Task: estimate the G0W0@ωB97X-D3(BJ)//ωB97X-D3(BJ) result for gaseous W(CO)5(PMe3) (name: pentacarbonyl(trimethylphosphine)tungsten) (remark: not checked against measurements).
Answer: ionization energy of occupied level 19, counted from the highest, degenerate levels grouped 18.4 eV, ionization energy of occupied level 20, counted from the highest, degenerate levels grouped 18.9 eV, ionization energy of occupied level 21, counted from the highest, degenerate levels grouped 23.1 eV, ionization energy of occupied level 22, counted from the highest, degenerate levels grouped 25.0 eV and ionization energy of occupied level 23, counted from the highest, degenerate levels grouped 34.0 eV